Simulation summary

formula, theory, energy after the jump minus energy before [eV]
"Si hopping along O-Si⁴⁺-O at a Si(001)/SiO2 interface, model A (around 19: Si-O-Si 144° and 155°) at +0.7% strain", "HSE06 (VASP, on relaxed structures, arrangements: 3)", 1.18
"B hopping along Si⁰-Si¹⁺-O at a thick rough Si(001)/SiO2 interface, model C (entry 45: Si-Si 2.35 Å, Si-O-Si 143°)", PET-MAD (a learned potential), -1.87
"P migration along the Si⁰–Si³⁺–O path at the Si(001)/SiO2 interface (model A, entry 5, Si–Si = 2.33 Å, Si–O–Si = 131°)", "r2SCAN (VASP, relaxed, force limit: 0.015, mesh: 3)", 2.71
O diffusion through the O-Si⁴⁺-O unit at site 1 in a-SiO2 model B (∠Si-O-Si = 117° and 130°), "r2SCAN (VASP, relaxed, arrangements: 3)", -0.08
"Sb jump between two O neighbors of Si⁴⁺ around site 105 in oxygen-deficient amorphous SiO2 (one O vacancy, Si-O-Si = 144° and 167°)", "r2SCAN (CP2K, relaxed, mesh: 1, repeats: 2x1x1, spin orbit: False)", -0.770